DFT results

* SiI4 on (110)-oriented tetragonal MoSi2 with a mixed Mo/Si terminating layer: rev-vdW-DF2 change in zero-point energy upon adsorption 0 eV, q_Bader(ads) -0.63 e, work function change upon adsorption at one adsorbate per 1.25 nm² 0.59 eV, upper end of the adsorbate's harmonic vibrational spectrum 312 1/cm
* acetylacetone (Hacac) adsorbed on the Rh(111) surface, Hacac: acetylacetone (enol): rev-vdW-DF2 change in zero-point energy upon adsorption -0.01 eV, q_Bader(ads) -0.40 e, work function change upon adsorption at one adsorbate per 1.01 nm² -0.85 eV, upper end of the adsorbate's harmonic vibrational spectrum 3035 1/cm
* SiBr(CH3)3 on Mo(110): rev-vdW-DF2 change in zero-point energy upon adsorption -0.01 eV, q_Bader(ads) -0.05 e, work function change upon adsorption at one adsorbate per 1.12 nm² -1.33 eV, upper end of the adsorbate's harmonic vibrational spectrum 3033 1/cm
* CH3CH2CH3 on Ru(10-15): rev-vdW-DF2 change in zero-point energy upon adsorption -0.02 eV, q_Bader(ads) 0.04 e, work function change upon adsorption at one adsorbate per 1.35 nm² -0.67 eV, upper end of the adsorbate's harmonic vibrational spectrum 3002 1/cm
* CH3N(CH3)CH2CHCH2* on Ni/Si-terminated NiSi(111): rev-vdW-DF2 change in zero-point energy upon adsorption 0.1 eV, q_Bader(ads) -1.18 e, work function change upon adsorption at one adsorbate per 1.16 nm² -1.22 eV, upper end of the adsorbate's harmonic vibrational spectrum 3042 1/cm